{"compound": "IrTa2", "space_group": "I4/mcm, tetragonal", "method": "PBEsol", "density of states within about 0.2 eV of the Fermi energy [states/eV per atom]": 0.855}
{"compound": "BiSbTe3", "system": "atomically thin sheet", "method": "PET-OMAD-S+D3(BJ) (machine-learned potential)", "remark": "without LO-TO splitting", "highest phonon wavenumber at q = 0 (without LO–TO splitting) [cm-1]": 180}
{"compound": "Ni2Co4Hf3Si6", "space_group": "Fmmm, orthorhombic", "method": "r2SCAN", "density of states within about 0.4 eV of the Fermi energy [states/eV per atom]": 0.519}
{"compound": "AlIn2N3", "space_group": "P-3m1, trigonal", "system": "-2.4% [11-20] uniaxial strain", "method": "HSE06@PBE", "calculated band gap [eV]": 1.83}
{"compound": "TaHfC2", "space_group": "R-3m", "method": "TPSS", "density of states within about 0.2 eV of the Fermi energy [states/eV per atom]": 0.272, "⟨v_F⟩ [10⁵ m/s]": 7.611}
{"compound": "Ca2F3Cl", "space_group": "R3m", "method": "HSE06@PBE", "calculated E_g^dir [eV]": 7.533}
{"compound": "VZrSe4", "space_group": "Pc, monoclinic", "method": "HSE06", "largest atomic spin magnetic moment [μ_B]": 1.614}
{"compound": "LaLiSb2", "space_group": "P4/nmm, tetragonal", "system": "under biaxial strain of -2.25% in the (001) plane, other dimensions fixed", "method": "PBEsol", "⟨d_NN⟩ [Å]": 2.920, "shortest La–neighbor distance in the first coordination shell [Å]": 3.204, "largest La–ligand distance in the first coordination shell [Å]": 3.555}